DFT results

crystal, space group, case, method, remark, result
cubic LiGaGe, "F-43m, No. 216", on the lattice of LiAlGe, HSE12s, -, calculated smallest valence-to-conduction band gap at the same k-point 0.772 eV
cubic Rh3Zn, "Pm-3m, No. 221", -, PBEsol+DMFT, -, long-time d-shell moment in the paramagnet (maximum over sites) 0.126 μB; largest equal-time local magnetic moment of any d shell 1.230 μB; quasiparticle mass renormalization 1.230
monoclinic HCFC-31, "P2_1, No. 4", -, rVV10, without LO-TO splitting, highest Γ-point phonon frequency 3125 cm^-1
monoclinic CaZrBi2, "C2/m, No. 12", -, PET-OMAD-S (machine-learned potential), -, volume per atom 29 A^3/atom
Ti4S5O, C2, -, r²SCAN, -, bulk modulus B_0 86 GPa
cubic NiSn2, "Fm-3m, No. 225", -, r²SCAN, doubtful, mean density of states in a window of roughly ±0.4 eV centred on E_F 0.341 states/eV per atom
SrZn2PbTeSe3, Pm, -, r²SCAN, -, electron band mass 0.29 m0
tetragonal MoFe4, "I4/m, No. 87", -, MACE-MPA-0 (machine-learned potential), -, lowest zone-center optical phonon frequency (negative if imaginary) 150.9 cm^-1
GeSe2, P63mc, -1.5% biaxial strain in the (0001) plane, r2SCAN+rVV10, -, relative change in the (0001) interplanar spacing 1.171 %
triclinic Cs2RbBi3Te2SSe3, "P1, No. 1", -, GGA-PBEsol, -, volume per atom 34 A^3/atom
cubic Pd7Cd, "Fm-3m, No. 225", -2.4% uniaxial strain along [110], MACE-MPA-0 (machine-learned potential), without LO-TO splitting, highest Γ-point phonon frequency 211 cm^-1
cubic boron nitride, "F-43m, No. 216", -, DFT-LDA, doubtful: it includes the strain energy of another functional's geometry, ΔE relative to P63/mmc -62.17 meV/atom